First-principles data

Q: What does hybrid DFT (HSE06) give for the Cd₅Se₂Te₃ (100) surface (space group Imm2) (9.0 Å film)?
A: The CBM depth below vacuum is 3.8 eV.